At the PET-OMat-S (machine-learned potential) level, CoPd6Si7 [P4/mmm] shows an elastic stiffness coefficient c44 of 14.39 GPa, a Poisson's ratio (Voigt–Reuss–Hill average) of 0.446, a longitudinal sound speed in the polycrystalline material of 4.964 km s⁻¹, a polycrystalline transverse sound velocity of 1.553 km s⁻¹ and a Debye temperature Θ_D from the average sound velocity of 219.7 K.
At the PET-MAD-S 1.6 (machine-learned potential) level, ZrHfAsP [P-6m2] shows an elastic stiffness coefficient c44 of 120.6 GPa, a Poisson's ratio (Voigt–Reuss–Hill average) of 0.245, a longitudinal sound speed in the polycrystalline material of 5.319 km s⁻¹, a polycrystalline transverse sound velocity of 3.090 km s⁻¹ and a Debye temperature Θ_D from the average sound velocity of 382.2 K.